Calculated properties

formula & space group & system & theory & result & experimental value \\
\hline
Zr4N4SeBr2 & R-3m & - & r2SCAN+D4 & magnetic moment 0.00 Bohr magnetons per atom & - \\
ZrTi$_5$C$_3$ & C2/m & - & phonons alone in r2SCAN, at 300 K & electronic mean free path ℓ at T = 300 K calculated with r²SCAN 4.2 nm & - \\
RhIrWO$_6$ & P321 & - & r2SCAN+U & formation energy -1.45 eV/atom & - \\
Nb$_3$Mo$_2$B$_{12}$ & R$\bar{3}$m & - & DFT-r2SCAN & compression modulus 283 GPa & - \\
Au$_5$Si$_3$ & C2/m & - & DFT-r2SCAN & formation energy 0.05 eV/atom & - \\
CuGe$_2$O$_5$ & Pnma & - & DFT-HSE06 & calculated direct band gap 4.33 eV; crystallographic density D$_x$ 3.98 g/cm³; energy relative to the most stable decomposition products -5 meV atom⁻¹ & - \\
MnGe$_3$O$_8$ & Cmmm & (100) slab & DFT-r2SCAN & γ$_{surf}$ 1.21 J m-2 & - \\
gamma-GeSe & P6$_3$mc & - & r2SCAN+rVV10 & formation energy -0.24 eV/atom & GeSe (Pnma): formation enthalpy -50.3 kJ/mol (298.15 K, fluorine combustion calorimetry) \\
Mo$_2$P & P$\bar{6}$2m & (11$\bar{2}$1) slab & DFT-r2SCAN & γ$_{surf}$ 1.37 J m-2 & - \\
CaMgSi$_2$As$_4$ & I$\bar{4}$ & - & DD-RSH-CAM with spin-orbit coupling & calculated band gap 1.38 eV & - \\
La$_2$InH & P4/nmm & - & DFT (LDA) & average volume per atom 24.3 Å^3/atom & - \\
CeSbNTe$_2$ & R$\bar{3}$m & - & DFT-HSE06 & calculated direct band gap 0.74 eV & - \\
β-BiI & C2/m & (20-3) surface & r2SCAN+rVV10 & γ$_{surf}$ 0.15 J m-2 & - \\
Al$_3$B$_8$ & Fmmm & - & DFT-r2SCAN & compression modulus 187 GPa & - \\
Pt2ZnAlGeSi & Pnma & - & DFT-r2SCAN & crystallographic density D$_x$ 9.61 g/cm³; energy relative to the most stable decomposition products 37 meV atom⁻¹; crystal binding energy relative to isolated atoms 4.75 eV/atom; N(E$_F$) 0.33 per eV per atom & - \\
CsTaF$_6$ & R$\bar{3}$ & (12$\bar{3}$2) slab & r2SCAN+rVV10 & γ$_{surf}$ 0.24 J m-2 & - \\